PBE+D3(BJ) predicts that a two-dimensional crystal of BiSbTe3 in #12 (1L) has an ionisation energy of 5.1 eV. GGA-PBEsol gives the point defect Hf_Sr in SrAg2 in #74 (1-in-8 replacement) a substitutional energy of 2.3 eV.